Calculated properties

According to HISS+SOC, BaSbO3 (R-3, #148) has a wavenumber of the lowest-lying optical phonon at the Brillouin zone centre (negative if imaginary) of 13.37 cm-1.

According to r²SCAN, ordered Rb0.6Li0.4I (Immm, #71) has a harmonic average of the effective mass of holes over crystal directions of 0.972 mₑ.

At the r²SCAN level, ThSrBr6 (R-3, #148) (remark: without LO-TO splitting) shows a highest optical phonon frequency at Γ of 187 cm-1.

According to r²SCAN, BeS (P42/mnm, #136) ((001) biaxial strain, ε = +3%) has a lattice parameter a of 6.089 angstrom, a unit-cell edge length c of 3.415 angstrom, a density of 2.155 g/cc, an average nearest-neighbor distance of 2.102 angstrom, a min. S–1NN distance of 2.102 angstrom and a distance from S to its farthest first-shell neighbor of 2.180 angstrom. In the lab, unstrained BeS (cubic, F-43m) shows a density of 2.36 g/cm³ (298 K).

At the MACE-MPA-0 (machine-learned potential) level, AlEr2La (P4/mmm, #123) shows a bulk modulus of 50 GPa.

According to HSEsol, Cu2Ta (I4/mmm, #139) has a mean atomic volume of 14 Å³ per atom.

According to r²SCAN+D3(BJ), UNI (P4/nmm, #129) (remark: doubtful) has a computed bandgap of 0.0 eV.

According to HSE, Ac4Se3STe2 (Cm, #8) has a mean interatomic distance between sulfur and its 4 nearest neighbouring atoms of 2.991 angstrom and a mean interatomic distance between selenium and its 4 nearest neighbouring atoms of 3.042 angstrom.